Simulation summary

We ran PET-OMAD-S (machine-learned potential) on BaYBi (I4/mmm) and found that its elastic constant C44 is 11.55 GPa, its Poisson's ratio (Hill average) is 0.265, its longitudinal speed of sound in a polycrystal is 2.860 km/s, its transverse speed of sound in a polycrystal is 1.618 km/s and its elastic Debye temperature is 161.9 K.
When B$_\text{i}^{0}$ in CaYIr$_4$ (F$\bar{4}$3m) (24-atom cell, from the pure elements) is calculated with PBEsol, the formation energy is 1.54 eV.
We ran r2SCAN on the (311) Cu3Au-type VIr$_3$ surface (4.6 Å film) and found that its work function is 5.02 eV.
When MgHfPt$_{14}$ (P4/mmm) is calculated with HSE06, the density of states within about 0.4 eV of the Fermi level is 0.766 states/eV per atom.